When Eu2RuH6 in Fm-3m is calculated with r²SCAN, the other spins edge below the valence band top is 2.38 eV and the other spins edge above the conduction band bottom is 0.11 eV. When NaAg2CrCl6 in P21/c is calculated with r2SCAN+U, the other spins edge below the valence band top is 0.01 eV and the other spins edge above the conduction band bottom is 1.24 eV. We ran r²SCAN on CaNbF6 in C2 and found that its other spins edge below the valence band top is 5.50 eV and its other spins edge above the conduction band bottom is 0.45 eV. When Rb2KCrF6 in Fm-3m is calculated with r2SCAN+U, the other spins edge below the valence band top is 2.36 eV and the other spins edge above the conduction band bottom is 0.77 eV. When Cs3Pm3PaS8 in R-3m is calculated with r2SCAN+rVV10, the other spins edge below the valence band top is 2.23 eV and the other spins edge above the conduction band bottom is 0.07 eV. We ran r2SCAN+U on TlZnCrF6 in P312 and found that its other spins edge below the valence band top is 0.68 eV and its other spins edge above the conduction band bottom is 0.93 eV. When Sr2CrO4 in Pna21 is calculated with r2SCAN+U, the other spins edge below the valence band top is 1.93 eV and the other spins edge above the conduction band bottom is 0.82 eV. When BaCe(CO3)2F in R-3m is calculated with r2SCAN+U, the other spins edge below the valence band top is 1.83 eV and the other spins edge above the conduction band bottom is 0.89 eV. When Ca4ZnCoSi4O14 in P-4 is calculated with r2SCAN+U, the other spins edge below the valence band top is 0.82 eV and the other spins edge above the conduction band bottom is 0.05 eV. We ran r2SCAN+rVV10 on Rb2NbCl6 in Fm-3m and found that its other spins edge below the valence band top is 2.44 eV and its other spins edge above the conduction band bottom is 0.46 eV. We ran r2SCAN+rVV10 on C8H16MnN6O8 in P21/c and found that its other spins edge below the valence band top is 0.88 eV and its other spins edge above the conduction band bottom is 0.33 eV. When KBe2CrF8 in R-3 is calculated with r2SCAN+U, the other spins edge below the valence band top is 1.12 eV and the other spins edge above the conduction band bottom is 0.82 eV. When Ag2CuCoF6 in P21/c is calculated with r2SCAN+U, the other spins edge below the valence band top is 0.68 eV and the other spins edge above the conduction band bottom is 0.96 eV. When C32H24Cl2Cu2N4O6 in P-1 is calculated with r2SCAN+rVV10, the other spins edge below the valence band top is 0.18 eV and the other spins edge above the conduction band bottom is 0.56 eV. We ran r²SCAN on EuInGe2O7 in C2 and found that its other spins edge below the valence band top is 0.47 eV and its other spins edge above the conduction band bottom is 2.62 eV. We ran r2SCAN+U on Ca3PuO6 in R-3 and found that its other spins edge below the valence band top is 0.86 eV and its other spins edge above the conduction band bottom is 0.68 eV. We ran r2SCAN+U on RbTl2VF6 in P21/c and found that its other spins edge below the valence band top is 2.30 eV and its other spins edge above the conduction band bottom is 0.95 eV. When Cs3Tb3PuS8 in R-3m is calculated with r2SCAN+rVV10, the other spins edge below the valence band top is 0.42 eV and the other spins edge above the conduction band bottom is 1.14 eV. When BiSnMoO6 in P42nm is calculated with r2SCAN+U, the other spins edge below the valence band top is 0.63 eV and the other spins edge above the conduction band bottom is 0.40 eV. When NaNpI4 in C2/m is calculated with r2SCAN+rVV10, the other spins edge below the valence band top is 0.96 eV and the other spins edge above the conduction band bottom is 0.71 eV. When NaV5S8 in Cm is calculated with r²SCAN, the other spins edge below the valence band top is 0.03 eV and the other spins edge above the conduction band bottom is 0.26 eV. We ran r2SCAN+U on KU(BO3)2 in R-3 and found that its other spins edge below the valence band top is 0.83 eV and its other spins edge above the conduction band bottom is 0.48 eV. We ran r2SCAN+U on La4V5Si4O22 in P-1 and found that its other spins edge below the valence band top is 2.31 eV and its other spins edge above the conduction band bottom is 0.68 eV. When EuB4O7 in Pmn21 is calculated with r²SCAN, the other spins edge below the valence band top is 4.90 eV and the other spins edge above the conduction band bottom is 0.87 eV. We ran r2SCAN+U on PuTa2O7 in C2/m and found that its other spins edge below the valence band top is 0.08 eV and its other spins edge above the conduction band bottom is 1.02 eV. We ran r2SCAN+U on Ca2Mn3O8 in C2/m and found that its other spins edge below the valence band top is 0.33 eV and its other spins edge above the conduction band bottom is 0.67 eV. When C12H28N6NiO6 in P-1 is calculated with r2SCAN+rVV10, the other spins edge below the valence band top is 1.39 eV and the other spins edge above the conduction band bottom is 0.03 eV. We ran r2SCAN+rVV10 on C20H8CoN6S8 in P-1 and found that its other spins edge below the valence band top is 0.02 eV and its other spins edge above the conduction band bottom is 0.08 eV. We ran r2SCAN+rVV10 on C8H20Br2CoO6 in P-1 and found that its other spins edge below the valence band top is 0.49 eV and its other spins edge above the conduction band bottom is 2.65 eV. We ran r2SCAN+U on Mn6O7F5 in P1 and found that its other spins edge below the valence band top is 1.18 eV and its other spins edge above the conduction band bottom is 2.01 eV. We ran r2SCAN+U on Li2SrUF8 in I-4 and found that its other spins edge below the valence band top is 3.39 eV and its other spins edge above the conduction band bottom is 1.01 eV. We ran r2SCAN+U+rVV10 on RbMoH2Cl8 in P-1 and found that its other spins edge below the valence band top is 0.48 eV and its other spins edge above the conduction band bottom is 0.79 eV.